Compound & System & Method & Remark & Result \\
\hline
AbA/CaC/AbA-stacked 3-layer MoS2 & site order: bottom to top, uppercase = anion & HSE06 on r²SCAN+rVV10 geometries & not checked against measurements & avg. ESP at layer 2 atoms minus avg. ESP at layer 1 atoms (bottom-up numbering) 55.6 mV; avg. ESP at layer 3 atoms minus avg. ESP at layer 2 atoms (bottom-up numbering) -55.6 mV \\
few-layer WSe2 (N = 4) with AbA BaB AbA BaB stacking order & site order: bottom to top, uppercase = anion & HSE06 on r²SCAN+rVV10 geometries & not checked against measurements & avg. ESP at layer 2 atoms minus avg. ESP at layer 1 atoms (bottom-up numbering) 7.6 mV; avg. ESP at layer 3 atoms minus avg. ESP at layer 2 atoms (bottom-up numbering) 0.0 mV; avg. ESP at layer 4 atoms minus avg. ESP at layer 3 atoms (bottom-up numbering) -7.6 mV \\
4-layer stack of BN in Ab Bc Ca Ac stacking & site order: bottom to top, uppercase = anion & rev-vdW-DF2 & not checked against measurements & avg. ESP at layer 2 atoms minus avg. ESP at layer 1 atoms (bottom-up numbering) 162.7 mV; avg. ESP at layer 3 atoms minus avg. ESP at layer 2 atoms (bottom-up numbering) 139.2 mV; avg. ESP at layer 4 atoms minus avg. ESP at layer 3 atoms (bottom-up numbering) -24.0 mV \\
a 5-layer stack of WS2 in AbA CaC AbA BaB AbA stacking & sites lettered from the bottom, anions in capitals & r²SCAN+rVV10 & not checked against measurements & avg. ESP at layer 2 atoms minus avg. ESP at layer 1 atoms (bottom-up numbering) 60.9 mV; electron transfer into layer 2 from the underlying layer 1 -1.75 ×10¹² cm⁻²; avg. ESP at layer 3 atoms minus avg. ESP at layer 2 atoms (bottom-up numbering) -55.0 mV; electron transfer into layer 3 from the underlying layer 2 1.73 ×10¹² cm⁻²; avg. ESP at layer 4 atoms minus avg. ESP at layer 3 atoms (bottom-up numbering) -0.9 mV; electron transfer into layer 4 from the underlying layer 3 -0.02 ×10¹² cm⁻² \\
a 4-layer stack of H-MoTe2 in AbA BcB CaC AcA stacking & sites lettered from the bottom, anions in capitals & optB86b-vdW & not checked against measurements & avg. ESP at layer 2 atoms minus avg. ESP at layer 1 atoms (bottom-up numbering) -46.7 mV; avg. ESP at layer 3 atoms minus avg. ESP at layer 2 atoms (bottom-up numbering) -54.8 mV; avg. ESP at layer 4 atoms minus avg. ESP at layer 3 atoms (bottom-up numbering) -10.8 mV \\
4-layer-thick MoSe2 sheet with the atomic-plane sequence AbA BaB AcA CaC & site order: bottom to top, uppercase = anion & optB86b-vdW & not checked against measurements & avg. ESP at layer 2 atoms minus avg. ESP at layer 1 atoms (bottom-up numbering) 8.2 mV; avg. ESP at layer 3 atoms minus avg. ESP at layer 2 atoms (bottom-up numbering) -50.1 mV; avg. ESP at layer 4 atoms minus avg. ESP at layer 3 atoms (bottom-up numbering) -10.5 mV \\
a 5-layer stack of GaS in AbbA CaaC AbbA CaaC AbbA stacking & sites lettered from the bottom, anions in capitals & HSE06 on r²SCAN+rVV10 geometries & not checked against measurements & avg. ESP at layer 2 atoms minus avg. ESP at layer 1 atoms (bottom-up numbering) 13.9 mV; avg. ESP at layer 3 atoms minus avg. ESP at layer 2 atoms (bottom-up numbering) -6.8 mV; avg. ESP at layer 4 atoms minus avg. ESP at layer 3 atoms (bottom-up numbering) 6.8 mV; avg. ESP at layer 5 atoms minus avg. ESP at layer 4 atoms (bottom-up numbering) -13.9 mV \\
6-layer stack of InSe in AbbA BccB AbbA BccB AbbA BccB stacking & site order: bottom to top, uppercase = anion & optB86b-vdW & not checked against measurements & avg. ESP at layer 2 atoms minus avg. ESP at layer 1 atoms (bottom-up numbering) 10.4 mV; avg. ESP at layer 3 atoms minus avg. ESP at layer 2 atoms (bottom-up numbering) 15.0 mV; avg. ESP at layer 4 atoms minus avg. ESP at layer 3 atoms (bottom-up numbering) -10.9 mV; avg. ESP at layer 5 atoms minus avg. ESP at layer 4 atoms (bottom-up numbering) 8.4 mV; avg. ESP at layer 6 atoms minus avg. ESP at layer 5 atoms (bottom-up numbering) -30.7 mV \\